1. non-crystalline SiO2 with 4.1 surface OH groups per square nanometer, reaction O-H* + HfCl4 → O-HfCl3* + HCl at a full inhibitor layer of benzotriazole (bound by benzotriazole + OH* → C6H4N3* + H2O; 2.1 per nm²), 1.45 nm² cell, gas at 10 Pa: transition-state theory on ωB97M-V//r2SCAN+rVV10 (remark: not checked against measurements; one patch of a glass that a learned potential made; the slab has a lower form; with estimated vibrations) log₁₀ of the net reaction rate per surface site (s⁻¹) at 150 °C, side reactions ignored 1.9, log₁₀ of the net reaction rate per surface site (s⁻¹) at 250 °C, side reactions ignored 2.7, log₁₀ of the net reaction rate per surface site (s⁻¹) at 350 °C, side reactions ignored 2.2